We ran LAK on triclinic C16H10ZnN4O2 (P-1, #2) (under 2 GPa pressure) (remark: doubtful) and found that its mean electron effective mass is 6.43 m_e.
When trigonal MgS3Sr2 (P-3m1, #164) is calculated with HSE, the bulk modulus is 58 GPa.
When YUO4 (P4/mmm) (+2.4% biaxial strain in the (001) plane, other dimensions held) is calculated with r²SCAN, the largest spin moment on one atom is 0.992 μB, the energy relative to the unstrained cell is 23.42 meV/atom and the mean in-plane stress, positive in tension is 11.76 GPa.
We ran rMS-RPBEl on tetragonal AlBa4Mg3 (P4/mmm, #123) and found that its volume is 41.0 Å³/atom.
When rhombohedral Br2IK (R-3m, #166) is calculated with PBEsol+SOC, the calculated band gap is 1.51 eV.
When cubic Ag3AuCu16Hf4 (P-43m, #215) (under 4.5 GPa pressure) is calculated with TM, the density of states within about 0.4 eV of the Fermi level is 0.437 states/eV per atom.
When Co4CP (Fddd) is calculated with GGA-PBEsol, the density of states within about 0.4 eV of the Fermi level is 0.875 states/eV per atom.
We ran HSE on hexagonal BaRh3Zn2 (P6/mmm, #191) (biaxially strained by -3.6% in the (0001) plane, cell otherwise fixed) and found that its energy relative to the unstrained cell is 40.31 meV/atom and its mean in-plane stress, positive in tension is -10.87 GPa.